{"formula": "SrAg2", "case": "(110) film, about 8 Å thick", "xc": "PBE", "work function [eV]": 3.24}
{"formula": "Na2O", "sg": "Fm-3m", "case": "(111) surface, 12.8 Å film", "xc": "PBEsol", "electron affinity (EA) [eV]": 1.43}
{"formula": "cotunnite-type CaH2", "sg": "Pnma", "case": "neutral H vacancy (11-fold site), 24-atom cell", "xc": "revPBE", "remark": "doubtful", "computed largest energy gap near the Fermi level [eV]": 1.856, "computed energy gap between occupied and unoccupied states [eV]": 0.643}
{"formula": "TiSiO4", "sg": "Cmmm", "xc": "PBE", "a [Å]": 6.296, "b-axis length [Å]": 6.360, "lattice parameter c [Å]": 2.805, "density [g/cm³]": 4.138, "average nearest-neighbor distance [Å]": 1.840, "minimum distance between any two atoms [Å]": 1.820}
{"formula": "CdZn5Se5Te", "sg": "No. 8", "case": "Cu_Zn (site 3 of 5), 20% Cu", "xc": "PBEsol+U", "computed largest energy gap near the Fermi level [eV]": 0.953, "computed energy gap between occupied and unoccupied states [eV]": 0.000}
{"formula": "WRu", "sg": "R-3m", "case": "(11-20) surface, 8.3 Å film", "xc": "PBEsol", "average nearest-neighbor distance [Å]": 2.583, "geometric slab thickness excluding atomic radii [Å]": 6.567, "minimum distance between any two atoms [Å]": 2.553}
{"formula": "BaTiO3", "sg": "No. 221", "case": "Ni_Ti, 1 in 8", "xc": "LDA", "a [Å]": 3.923, "mean distance between the dopant and its 6 nearest neighbours [Å]": 1.926, "relative variation of the volume per atom [%]": -1.249}
{"formula": "bcc Fe (001) surface", "case": "8.5 Å film", "xc": "PBE", "average DOS within approximately ±0.2 eV of the Fermi level [states/eV per atom]": 1.101, "spin polarization near the Fermi level [%]": -42.72, "largest local magnetic moment (spin contribution) [μ_B]": 2.943}
{"formula": "CdHgZnS3", "sg": "P3m1", "case": "neutral S vacancy (next to 3 Cd and 1 Hg), under +2% of biaxial strain in the (0001) plane (on the ordered crystal's own axes), 24-atom cell", "xc": "PBE", "average outward relaxation of the first-neighbor shell around the defect [Å]": -0.219, "largest host-atom relaxation distance [Å]": 1.530}
{"formula": "ordered Si0.5Sn0.5 (100) surface", "sg": "No. 25", "case": "14.9 Å film, hydrogen-capped", "xc": "PBE", "ionization energy [eV]": 4.47}
{"formula": "Sr2TiNbO6", "sg": "No. 123", "case": "Pb_Ti, 1 in 4", "xc": "r²SCAN", "remark": "doubtful: the cell's symmetry or starting geometry may have kept it from a lower structure", "mean distance between the dopant and its 6 nearest neighbours [Å]": 2.275}
{"formula": "ScMnNi2P2 (010) surface", "sg": "No. 26", "case": "6.9 Å film", "xc": "PBE", "average DOS within approximately ±0.2 eV of the Fermi level [states/eV per atom]": 0.625, "spin polarization near the Fermi level [%]": -15.85, "largest local magnetic moment (spin contribution) [μ_B]": 2.879}